Computed values

Compound, Space group, Functional, Remark, Highest Γ-point phonon frequency [cm-1]
YZnPb, P63/mmc, DFT (PBEsol), without LO-TO splitting, 194
Ni2PdAuSn2, P4/nmm, PET-OMat-S (machine-learned potential), without LO-TO splitting, 210